[RPBE at r2SCAN's lattice] hexagonal La2O3 (P-3m1, trigonal), N(O)-Si(La) associate, charge +3, at a 4-fold site of O, C1 symmetry, local vibrational mode: the 2nd highest of 5 (remark: its lab check passed, but had no case like this): harmonic wavenumber = 900 cm-1
[DFT (PBEsol)] hydroxylated monoclinic ZrO2(-111), with 4.5 bridging OH per nm², band of the symmetric Mo-O stretch of O bonded to Mo and Zr (one mode per cell) at the reacting site after the step O-H* + MoO2Cl2 → O-MoO2Cl* + HCl, 1.3 nm² cell (remark: such values missed their lab check in r2SCAN+rVV10; the product may have lower forms): harmonic wavenumber = 863 cm-1
[rev-vdW-DF2] low-cristobalite SiO2(101) (single-silanol coverage: 4.9 nm⁻²), band of the Mo-C stretch of CH2 bonded to C and Mo (one mode per cell) at the reacting site after the step O-MoCl4* + BEt3 → O-MoEtCl3* + BEt2Cl (earlier: MoCl5 binds at O-H and loses Cl as HCl), supercell cross-section 1.6 nm² (remark: such values missed their lab check in r2SCAN+rVV10; the product may have lower forms): harmonic wavenumber = 501 cm-1
[rev-vdW-DF2] bare Cu(100), band of the antisymmetric deformation of CH3 bonded to Si (mixed with the antisymmetric deformation of CH3 bonded to N; umbrella of CH3 bonded to N; 7 modes per cell) at the reacting site after the step SiMe3(NMe2) → SiMe3* + NMe2*, 1.0 nm² cell (remark: such values missed their lab check in r2SCAN+rVV10; the product may have lower forms): harmonic wavenumber (intensity-weighted mean) = 1387 cm-1
[rev-vdW-DF2] β-Si3N4(0001) with 6.0 NH2 and 6.0 NH per nm², band of the antisymmetric Si-N stretch of NH bonded to two Si (one mode per cell) at the reacting site after the step Mo(CO)6 → Mo(CO)5* + CO, 1.5 nm² cell (remark: such values missed their lab check in r2SCAN+rVV10; the product may have lower forms; less sure, as it couples to atoms that were held): harmonic wavenumber = 913 cm-1
[DFT (PBEsol)] pristine Ru(0001) slab, band of the in-plane vibration of H bonded to three Ru (mixed with the up-and-down vibration of H bonded to three Ru; the higher in wavenumber of 2 such; one mode per cell) at the reacting site after the step BH3 → BH2* + H*, supercell cross-section 1.0 nm² (remark: such values missed their lab check in r2SCAN+rVV10; the product may have lower forms): harmonic wavenumber = 796 cm-1
[rev-vdW-DF2] hydroxylated α-Al2O3(0001), with 15.3 bridging OH per nm², band of the bend of OH bonded to two Al (the 2nd highest in wavenumber of 3 such; 5 modes per cell) at the reacting site after the step O-H* + (O)2MoF4* → (O)3MoF3* + HF (earlier: MoF6 binds at O-H and loses F as HF, then the grafted group loses F as HF to another O-H), 1.4 nm² cell (remark: such values missed their lab check in r2SCAN+rVV10; the product may have lower forms): harmonic wavenumber (intensity-weighted mean) = 892 cm-1
[rev-vdW-DF2] Ge(100)-2×1 saturated with one SH and one H per dimer (SH groups aligned on one side of the row), band of the Si-S stretch of S bonded to Ge and Si (one mode per cell) at the reacting site after the step S-H* + SiMe3(NMe2) → S-SiMe3* + HNMe2, supercell cross-section 1.3 nm² (remark: the product may have lower forms): harmonic wavenumber = 433 cm-1
[r2SCAN meta-GGA] zinc-blende GaP (F-43m), interstitial P, charge 0, Cs symmetry, local vibrational mode: the highest of 3 found about its light atoms, mainly a stretch of P-P: harmonic wavenumber = 565 cm-1, harmonic wavenumber (64-site cell, one k-point) = 556 cm-1
[rev-vdW-DF2] otherwise clean Si0.75Ge0.25(001)-2×1, band of the bend of SiH bonded to Ge and two Si (mixed with the bend of SiH bonded to three Si; 2 modes per cell) at the reacting site before the step H* + H* → H2(g) (at the two atoms of one dimer (Si-H and Si-H)), supercell cross-section 2.4 nm²: harmonic wavenumber (intensity-weighted mean) = 584 cm-1
[r2SCAN+rVV10] hydroxylated (-111) surface of monoclinic HfO2 with 2.3 terminal OH/nm² and 2.3 bridging OH/nm², band of the antisymmetric Hf-O stretch of O bonded to two Hf (mixed with the bend of OH bonded to two Hf; one mode per cell) at the reacting site after the step O-H* + HfCp2Cl2 → O-Hf(C5H5)2Cl* + HCl, supercell cross-section 1.3 nm² (remark: such values missed their lab check in r2SCAN+rVV10; the product may have lower forms): harmonic wavenumber = 744 cm-1
[r2SCAN+rVV10] amorphous InGaZnO4 with 6.9 OH per nm², band of the bend of OH bonded to Ga (mixed with the bend of OH bonded to two Zn; the lower in wavenumber of 2 such; one mode per cell) at the reacting site before the step O-H* + O-AlCl2* → (O)2AlCl* + HCl (earlier: AlCl3 monomer binds at O-H and loses Cl as HCl), 1.2 nm² cell (remark: such values missed their lab check in r2SCAN+rVV10; one small patch, and a learned potential made the glass; other bonds also changed, which the equation doesn't show): harmonic wavenumber = 819 cm-1
[RPBE at r2SCAN's lattice] alpha-quartz GeO2, F(O)-H(i) associate, charge 0, C1 symmetry, local vibrational mode: the 2nd highest of 3, mainly a stretch of Ge-F, in a phonon gap (remark: its lab check passed, but had no case like this): harmonic wavenumber = 634 cm-1
[r2SCAN+rVV10] diamond(111), with one H on each top C atom, gain peak (mostly the C-H stretch of CH bonded to three C; the higher in wavenumber of 2 such) in the infrared difference spectrum (after less before, reacting groups only, field normal to the surface, 20 cm-1 line width) of the step C-H* + Hf(NMe2)4 → C-Hf(NMe2)3* + HNMe2, 0.9 nm² cell (remark: the product may have lower forms): harmonic wavenumber = 3011 cm-1
[DFT (PBEsol)] pristine Mo(110) slab, band of the C-C stretch of CH bonded to two C and Mo (mixed with the bend of CH bonded to two C and Mo; the highest in wavenumber of 3 such; one mode per cell) at the reacting site after the step C5H5* → C5H4* + H* (earlier: Cp is adsorbed alone), supercell cross-section 1.1 nm² (remark: such values missed their lab check in r2SCAN+rVV10; the product may have lower forms): harmonic wavenumber = 1322 cm-1
[rev-vdW-DF2] otherwise bare Si(001)(2×1) capped by a single Ge layer, band of the antisymmetric Ge-Si stretch of SiH bonded to two Ge and Si (mixed with the motion of the slab's own bonds; one mode per cell) at the reacting site after the step SiH2* → SiH* + H* (bridging neighbouring atoms of two dimers in one row (Ge and Ge)), supercell cross-section 2.4 nm² (remark: the product may have lower forms): harmonic wavenumber = 324 cm-1